Simulation summary

| compound | system | theory | remark | ΔE_B(In 1s, initial state) with respect to the pristine-film In average [eV] | initial-state indium 1s core-electron binding energy minus that of the same atom without the defect [eV] |
|---|---|---|---|---|---|
| amorphous mixed oxide of indium, gallium and zinc in the atomic proportions 1:2:1 | In atom (with a share of the trapped electrons; neighbours O at 2.21, 2.25, 2.30, 2.31 and 2.32 Å; nearest metal Ga at 2.75 Å; 1.69 Å from the defect) at an O vacancy with one H 2.3 Å away (charge -1; as H on metal; the missing O was bonded to 1 In, 2 Ga and 1 Zn; the metals nearest to the vacant site are Ga at 1.6 Å, In at 1.7 Å, Ga at 2.5 Å, Zn at 2.6 Å and In at 3.7 Å) | r²SCAN | not checked against measurements; a learned potential made the glass; metals trap two of the electrons, and in HSE06 such forms are almost never as stable as charge +1; without the cell's charged background, about 0.2 eV higher per unit of positive charge; with the core hole its sign may differ | 0.05 | 0.31 |